Computed values

Calculations on an O atom (neighbours Zn at 1.95 Å (which has 4 O), Zn at 1.97 Å (4 O), In at 2.14 Å (6 O), In at 2.28 Å (6 O)) in InGaZnO4 (amorphous) (sample 2, generated by quenching, no defect introduced, smeared by 1 eV, energy axis anchored to the peak position measured for ZnO) with r2SCAN with a full core hole (remark: such values missed their lab check; a learned potential made the glass) yield an O K-edge onset energy (σ = 0.25 Mb) of 531.75 eV, an E_centroid (O K-edge XAS, 528–548 eV) of 538.35 eV, an oxygen K-edge absorption peak energy (1st of 2 peaks) of 533.5 eV and a position of the 2nd of 2 oxygen K-edge absorption peaks of 537.3 eV.
Calculations on an O atom (neighbours Zn at 1.98 Å (which has 4 O), In at 2.05 Å (5 O), In at 2.16 Å (6 O)) in non-crystalline In-Zn oxide of metal composition In:Zn = 1:1 (sample 2, generated by quenching, no defect introduced, smeared by 1 eV, energy axis anchored to the peak position measured for ZnO) with LAK with a full core hole on r2SCAN geometries (remark: such values missed their lab check; a learned potential made the glass) yield an O K-edge onset energy (σ = 0.25 Mb) of 531.25 eV, an E_centroid (O K-edge XAS, 528–548 eV) of 537.95 eV, an oxygen K-edge absorption peak energy (1st of 3 peaks) of 533.8 eV, a position of the 2nd of 3 oxygen K-edge absorption peaks of 536.6 eV and an E_peak (O K-edge absorption, peak 3 of 3) of 547.1 eV.
Calculations on an O atom (of a hydroxyl; neighbours In at 2.20 Å (which has 5 O), In at 2.21 Å (6 O), In at 2.38 Å (6 O); H at 1.009 Å; 1.01 Å from the defect) at interstitial H (charge +1; as a hydroxyl; nearest metals In at 2.6 Å, In at 2.6 Å, In at 2.8 Å, In at 2.9 Å and In at 3.1 Å) in amorphous indium gallium zinc oxide with an atomic ratio of In:Ga:Zn = 3:1:1 (spectral broadening 1 eV, measured ZnO peak used as the energy calibration standard) with LAK with a full core hole on r2SCAN geometries (remark: such values missed their lab check; a learned potential made the glass) yield an O K-edge onset energy (σ = 0.25 Mb) of 533.27 eV, an E_centroid (O K-edge XAS, 528–548 eV) of 539.03 eV, an oxygen K-edge absorption peak energy (1st of 2 peaks) of 534.7 eV and a position of the 2nd of 2 oxygen K-edge absorption peaks of 538.9 eV.
Calculations on an O atom (neighbours Ga at 1.86 Å (which has 4 O), Ga at 1.91 Å (4 O), In at 2.14 Å (5 O)) in amorphous indium gallium zinc oxide with an atomic ratio of In:Ga:Zn = 1:2:1 (sample 4, generated by quenching, no defect introduced, smeared by 1 eV, energy axis anchored to the peak position measured for ZnO) with r2SCAN with half a core hole (remark: such values missed their lab check; a learned potential made the glass) yield an O K-edge onset energy (σ = 0.25 Mb) of 532.37 eV, an E_centroid (O K-edge XAS, 528–548 eV) of 538.92 eV, an oxygen K-edge absorption peak energy (1st of 3 peaks) of 537.2 eV, a position of the 2nd of 3 oxygen K-edge absorption peaks of 539.3 eV and an E_peak (O K-edge absorption, peak 3 of 3) of 545.5 eV.
With r2SCAN with half a core hole, we obtain for an O atom (neighbours Zn at 1.83 Å (which has 3 O), In at 2.06 Å (5 O), In at 2.17 Å (6 O)) in amorphous indium gallium zinc oxide with an atomic ratio of In:Ga:Zn = 2:1:1 (sample 1, generated by quenching, no defect introduced, smeared by 1 eV, energy axis anchored to the peak position measured for ZnO) (remark: such values missed their lab check; a learned potential made the glass) an O K-edge onset energy (σ = 0.25 Mb) of 531.27 eV, an E_centroid (O K-edge XAS, 528–548 eV) of 538.79 eV, an oxygen K-edge absorption peak energy (1st of 3 peaks) of 533.6 eV, a position of the 2nd of 3 oxygen K-edge absorption peaks of 538.2 eV and an E_peak (O K-edge absorption, peak 3 of 3) of 541.5 eV.
Calculations on an O atom (neighbours Ga at 1.82 Å (which has 4 O), Zn at 1.90 Å (4 O), Ga at 2.06 Å (5 O)) in amorphous In-Ga-Zn oxide (In:Ga:Zn = 1:3:6) (defect-free, quenched sample 3, 1 eV broadening, energy scale calibrated to ZnO's measured peak) with LAK with a full core hole on r2SCAN geometries (remark: such values missed their lab check; a learned potential made the glass) yield an O K-edge onset energy (σ = 0.25 Mb) of 531.78 eV, an E_centroid (O K-edge XAS, 528–548 eV) of 538.72 eV, an oxygen K-edge absorption peak energy (1st of 5 peaks) of 533.8 eV, a position of the 2nd of 5 oxygen K-edge absorption peaks of 537.3 eV, an E_peak (O K-edge absorption, peak 3 of 5) of 539.5 eV and an E_peak (O K-edge XAS, peak 4 of 5) of 541.8 eV.
Calculations on an O atom (of a hydroxyl; neighbours Zn at 1.99 Å (which has 4 O), Zn at 2.01 Å (4 O), Zn at 2.02 Å (4 O); H at 0.995 Å; 1.0 Å from the defect) at interstitial H (charge +1; as a hydroxyl; nearest metals Zn at 2.5 Å, Zn at 2.5 Å, Zn at 2.5 Å, Zn at 2.6 Å and Zn at 2.7 Å) in amorphous In-Zn oxide (In:Zn = 1:3) (1 eV broadening, energy scale calibrated to ZnO's measured peak) with r2SCAN with a full core hole (remark: such values missed their lab check; a learned potential made the glass) yield an O K-edge onset energy (σ = 0.25 Mb) of 533.90 eV, an E_centroid (O K-edge XAS, 528–548 eV) of 539.64 eV, an oxygen K-edge absorption peak energy (1st of 2 peaks) of 536.4 eV and a position of the 2nd of 2 oxygen K-edge absorption peaks of 539.7 eV.
Calculations on an O atom (neighbours Ga at 1.87 Å (which has 4 O), Zn at 2.01 Å (4 O), Ga at 2.15 Å (5 O), In at 2.22 Å (5 O)) in amorphous indium gallium zinc oxide with an atomic ratio of In:Ga:Zn = 1:1:2 (sample 3, generated by quenching, no defect introduced, smeared by 1 eV, energy axis anchored to the peak position measured for ZnO) with r2SCAN with a full core hole (remark: such values missed their lab check; a learned potential made the glass) yield an O K-edge onset energy (σ = 0.25 Mb) of 532.39 eV, an E_centroid (O K-edge XAS, 528–548 eV) of 538.64 eV, an oxygen K-edge absorption peak energy (1st of 3 peaks) of 534.3 eV, a position of the 2nd of 3 oxygen K-edge absorption peaks of 536.2 eV and an E_peak (O K-edge absorption, peak 3 of 3) of 538.1 eV.
Calculations on an O atom (neighbours Ga at 1.83 Å (which has 4 O), Ga at 1.87 Å (5 O), Ga at 1.96 Å (5 O)) in amorphous In-Ga-Zn oxide (In:Ga:Zn = 1:3:2) (defect-free, quenched sample 1, 1 eV broadening, energy scale calibrated to ZnO's measured peak) with r2SCAN with half a core hole (remark: such values missed their lab check; a learned potential made the glass) yield an O K-edge onset energy (σ = 0.25 Mb) of 533.04 eV, an E_centroid (O K-edge XAS, 528–548 eV) of 539.68 eV, an oxygen K-edge absorption peak energy (1st of 3 peaks) of 535.2 eV, a position of the 2nd of 3 oxygen K-edge absorption peaks of 539.7 eV and an E_peak (O K-edge absorption, peak 3 of 3) of 541.4 eV.
With r2SCAN with a full core hole, we obtain for an O atom (neighbours Zn at 1.97 Å (which has 4 O), Zn at 2.06 Å (5 O), In at 2.09 Å (6 O)) in amorphous indium gallium zinc oxide with an atomic ratio of In:Ga:Zn = 5:1:6 (sample 3, generated by quenching, no defect introduced, smeared by 1 eV, energy axis anchored to the peak position measured for ZnO) (remark: such values missed their lab check; a learned potential made the glass) an O K-edge onset energy (σ = 0.25 Mb) of 531.32 eV, an E_centroid (O K-edge XAS, 528–548 eV) of 538.15 eV, an oxygen K-edge absorption peak energy (1st of 5 peaks) of 533.0 eV, a position of the 2nd of 5 oxygen K-edge absorption peaks of 535.7 eV, an E_peak (O K-edge absorption, peak 3 of 5) of 538.5 eV and an E_peak (O K-edge XAS, peak 4 of 5) of 541.7 eV.
With r2SCAN with a full core hole, we obtain for an O atom (of a hydroxyl; neighbours Ga at 2.00 Å (which has 6 O), In at 2.18 Å (6 O), In at 2.51 Å (6 O); H at 0.993 Å; 0.99 Å from the defect) at interstitial H (charge +1; as a hydroxyl; nearest metals Ga at 2.4 Å, In at 2.6 Å, In at 2.6 Å, In at 2.9 Å and Ga at 3.2 Å) in amorphous indium gallium zinc oxide with an atomic ratio of In:Ga:Zn = 4:1:1 (spectral broadening 1 eV, measured ZnO peak used as the energy calibration standard) (remark: such values missed their lab check; a learned potential made the glass) an O K-edge onset energy (σ = 0.25 Mb) of 533.54 eV, an E_centroid (O K-edge XAS, 528–548 eV) of 539.55 eV, an oxygen K-edge absorption peak energy (1st of 3 peaks) of 536.1 eV, a position of the 2nd of 3 oxygen K-edge absorption peaks of 538.7 eV and an E_peak (O K-edge absorption, peak 3 of 3) of 545.8 eV.
Calculations on an O atom (neighbours Ga at 1.95 Å (which has 3 O), Ga at 1.97 Å (5 O), Ga at 2.00 Å (4 O), Ga at 2.10 Å (5 O); 2.22 Å from the defect) at an O vacancy (charge 0; the missing O was bonded to 3 Ga; nearest metals Ga at 1.6 Å, Ga at 1.6 Å, Ga at 1.9 Å, Ga at 3.4 Å and Ga at 3.5 Å) in Ga2O3 (amorphous) (spectral broadening 1 eV, measured ZnO peak used as the energy calibration standard) with r2SCAN with a full core hole (remark: such values missed their lab check; a learned potential made the glass) yield an O K-edge onset energy (σ = 0.25 Mb) of 532.13 eV, an E_centroid (O K-edge XAS, 528–548 eV) of 538.95 eV, an oxygen K-edge absorption peak energy (1st of 4 peaks) of 534.4 eV, a position of the 2nd of 4 oxygen K-edge absorption peaks of 536.0 eV, an E_peak (O K-edge absorption, peak 3 of 4) of 538.0 eV and an E_peak (O K-edge XAS, peak 4 of 4) of 541.6 eV.
Calculations on an O atom (neighbours Ga at 1.85 Å (which has 4 O), Ga at 1.88 Å (3 O), Zn at 2.01 Å (5 O); 2.78 Å from the defect) at an O vacancy (charge 0; the missing O was bonded to 1 In, 1 Ga and 1 Zn; nearest metals Ga at 1.4 Å, In at 1.8 Å, Zn at 2.5 Å, In at 3.5 Å and In at 3.5 Å) in amorphous In-Ga-Zn oxide (In:Ga:Zn = 1:1:4) (1 eV broadening, energy scale calibrated to ZnO's measured peak) with LAK with a full core hole on r2SCAN geometries (remark: such values missed their lab check; a learned potential made the glass) yield an O K-edge onset energy (σ = 0.25 Mb) of 531.91 eV, an E_centroid (O K-edge XAS, 528–548 eV) of 538.66 eV, an oxygen K-edge absorption peak energy (1st of 3 peaks) of 535.3 eV, a position of the 2nd of 3 oxygen K-edge absorption peaks of 537.1 eV and an E_peak (O K-edge absorption, peak 3 of 3) of 545.6 eV.
With r2SCAN with a full core hole, we obtain for an O atom (of a hydroxyl; neighbours In at 2.17 Å (which has 5 O), In at 2.34 Å (6 O), In at 2.59 Å (7 O); H at 0.980 Å; 0.98 Å from the defect) at interstitial H (charge +1; as a hydroxyl; nearest metals In at 2.7 Å, In at 2.7 Å, In at 2.9 Å, Ga at 2.9 Å and In at 3.0 Å) in non-crystalline In-Ga oxide of metal composition In:Ga = 1:1 (spectral broadening 1 eV, measured ZnO peak used as the energy calibration standard) (remark: such values missed their lab check; a learned potential made the glass) an O K-edge onset energy (σ = 0.25 Mb) of 533.11 eV, an E_centroid (O K-edge XAS, 528–548 eV) of 539.14 eV, an oxygen K-edge absorption peak energy (1st of 3 peaks) of 534.5 eV, a position of the 2nd of 3 oxygen K-edge absorption peaks of 537.2 eV and an E_peak (O K-edge absorption, peak 3 of 3) of 539.3 eV.
With LAK with a full core hole on r2SCAN geometries, we obtain for an O atom (of a hydroxyl; neighbours In at 2.13 Å (which has 5 O), In at 2.16 Å (6 O); H at 0.973 Å; 0.97 Å from the defect) at interstitial H (charge +1; as a hydroxyl; nearest metals In at 2.6 Å, In at 2.7 Å, Ga at 2.9 Å, In at 3.0 Å and Ga at 3.1 Å) in amorphous indium gallium zinc oxide with an atomic ratio of In:Ga:Zn = 3:1:2 (spectral broadening 1 eV, measured ZnO peak used as the energy calibration standard) (remark: such values missed their lab check; a learned potential made the glass) an O K-edge onset energy (σ = 0.25 Mb) of 533.57 eV, an E_centroid (O K-edge XAS, 528–548 eV) of 539.03 eV and an oxygen K-shell absorption peak energy Ep (only peak) of 536.8 eV.
With r2SCAN with half a core hole, we obtain for an O atom (neighbours Zn at 1.98 Å (which has 4 O), In at 2.05 Å (4 O), Zn at 2.10 Å (4 O), In at 2.12 Å (6 O)) in amorphous indium gallium zinc oxide with an atomic ratio of In:Ga:Zn = 2:1:2 (sample 2, generated by quenching, no defect introduced, smeared by 1 eV, energy axis anchored to the peak position measured for ZnO) (remark: such values missed their lab check; a learned potential made the glass) an O K-edge onset energy (σ = 0.25 Mb) of 531.41 eV, an E_centroid (O K-edge XAS, 528–548 eV) of 539.04 eV, an oxygen K-edge absorption peak energy (1st of 3 peaks) of 534.0 eV, a position of the 2nd of 3 oxygen K-edge absorption peaks of 537.6 eV and an E_peak (O K-edge absorption, peak 3 of 3) of 540.2 eV.
With r2SCAN with half a core hole, we obtain for an O atom (neighbours Zn at 2.04 Å (which has 4 O), In at 2.16 Å (5 O), In at 2.25 Å (5 O), In at 2.27 Å (6 O); 2.88 Å from the defect) at an O vacancy (charge 0; the missing O was bonded to 2 In and 2 Ga; nearest metals Ga at 1.5 Å, Ga at 1.9 Å, In at 2.4 Å, In at 2.5 Å and Zn at 3.5 Å) in amorphous indium gallium zinc oxide with an atomic ratio of In:Ga:Zn = 4:2:3 (spectral broadening 1 eV, measured ZnO peak used as the energy calibration standard) (remark: such values missed their lab check; a learned potential made the glass; it may ionize in a larger cell) an O K-edge onset energy (σ = 0.25 Mb) of 531.27 eV, an E_centroid (O K-edge XAS, 528–548 eV) of 538.02 eV, an oxygen K-edge absorption peak energy (1st of 2 peaks) of 533.1 eV and a position of the 2nd of 2 oxygen K-edge absorption peaks of 536.2 eV.
With r2SCAN with a full core hole, we obtain for an O atom (neighbours In at 2.12 Å (which has 5 O), In at 2.14 Å (5 O), In at 2.16 Å (6 O), In at 2.34 Å (7 O)) in non-crystalline In-Ga oxide of metal composition In:Ga = 3:1 (sample 1, generated by quenching, no defect introduced, smeared by 1 eV, energy axis anchored to the peak position measured for ZnO) (remark: such values missed their lab check; a learned potential made the glass) an O K-edge onset energy (σ = 0.25 Mb) of 531.58 eV, an E_centroid (O K-edge XAS, 528–548 eV) of 538.43 eV, an oxygen K-edge absorption peak energy (1st of 3 peaks) of 533.5 eV, a position of the 2nd of 3 oxygen K-edge absorption peaks of 536.7 eV and an E_peak (O K-edge absorption, peak 3 of 3) of 539.3 eV.